First-principles data

## a-InGaZnO₄ cooled at a rate of 270 × 10¹² K/s, O atom (of a hydroxyl; neighbours Zn at 1.97 Å (which has 5 O), In at 2.13 Å (6 O); H at 0.984 Å; 0.98 Å from the defect) at interstitial H (charge +1; as a hydroxyl; nearest metals Zn at 2.3 Å, In at 2.6 Å, Ga at 2.6 Å, Zn at 2.7 Å and In at 3.0 Å)
r2SCAN ΔSCF results
remark: a learned potential made the glass; without the cell's charged background, about 0.2 eV higher per unit of positive charge
core-level O 1s binding-energy shift (relative to its element's mean in the defect-free film): 0.35 eV